Computed values

orthorhombic CsCuS4 in P2_12_12_1
functional: r2SCAN+rVV10
vib. free energy (50 K): 35 meV per atom
vib. free energy (100 K): 30 meV per atom
vib. free energy (200 K): 9 meV per atom
vib. free energy (298 K): -22 meV per atom
vib. free energy (600 K): -159 meV per atom
vib. free energy (1000 K): -399 meV per atom

tetragonal Ba3Si4 in P4_2/mnm
functional: DFT-r2SCAN
average phonon frequency ⟨ω⟩: 169 cm^-1
Debye temp. (from avg. phonon frequency): 324 K
width of the largest phonon bandgap: 115 cm^-1
zero-point energy: 31.4 meV per atom
specific isochoric heat capacity c_v at T = 298 K: 0.309 J g⁻¹ K⁻¹

monoclinic F5KLiY in P2_1/c, at T = 300 K
functional: DFT-r2SCAN
phononic part of the thermal conductivity for heat flow along the crystallographic a axis: 2.1 W m⁻¹ K⁻¹
phonon thermal conductivity along b: 1.6 W m⁻¹ K⁻¹
lattice thermal conductivity κ_l in the c direction: 2.2 W m⁻¹ K⁻¹

Sb2S3 in C2/m, at 300 K
functional: r2SCAN+rVV10
50% thermal conductivity accumulation frequency: 35 cm^-1
90% thermal conductivity accumulation frequency: 100 cm^-1

orthorhombic BiO4Ta in Pnc2
functional: DFT-r2SCAN
remark: signs depend on the cell's orientation
second-order non-linear optical coefficient d31: -4.39 pm/V
second-order non-linear optical coefficient d33: -1.73 pm/V
second-order non-linear optical coefficient d32: -1.19 pm/V

cubic CaH4MgNi in P2_13
functional: DFT-r2SCAN
elastic constant C11: 92.6 GPa
elastic constant C12: 29.9 GPa
elastic constant C44: 33.4 GPa

tetragonal ordered AlAs0.5P0.5 in P-4m2, at T = 600 K
functional: DFT-r2SCAN
100 × F_cubic/F_harmonic at classical thermal displacements: 23
four-phonon scattering as a percentage of all scattering of heat-carrying phonons: 14
percentage contribution of tunneling to thermal conductivity: 0.00

La2NI3 in C2/m, at 600 K
functional: r2SCAN+rVV10
50% thermal conductivity accumulation frequency at 100 nm grain size: 39 cm^-1
90% thermal conductivity accumulation frequency at 100 nm grain size: 142 cm^-1

orthorhombic CuKS4Y2 in Cmcm
functional: DFT-r2SCAN
square root of the per-axis mean-square displacement (MSD) of K at 0 K: 0.063 Å
square root of the per-axis mean-square displacement (MSD) of Y at 0 K: 0.040 Å
square root of the per-axis mean-square displacement (MSD) of Cu at 0 K: 0.050 Å
square root of the per-axis mean-square displacement (MSD) of S at 0 K: 0.052 Å

tetragonal Ag3PSe4 in I-42m, conduction-band electrons
functional: HSE06 with spin–orbit coupling
S at carrier concentration 1e+18 cm⁻³ and T = 900 K: -406 uV/K
S at carrier concentration 1e+19 cm⁻³ and T = 900 K: -221 uV/K
S at carrier concentration 1e+20 cm⁻³ and T = 900 K: -105 uV/K

CsNi(CN)2Br in I4/mmm
functional: r2SCAN and HSE06
position of the strongest infrared absorption band: 2183 cm^-1
absolute infrared intensity of the most intense band: 413 km/mol
total IR intensity: 769 km/mol
highest LO frequency of the IR-active modes: 2188 cm^-1

rhombohedral BaC4Mg3O12 in R32
functional: DFT-r2SCAN
powder SHG coefficient: 1.00 pm/V
maximum SHG coefficient d for parallel pump and harmonic polarizations: 1.45 pm/V
nonlinear optical Miller delta δ_M: 0.209 pm/V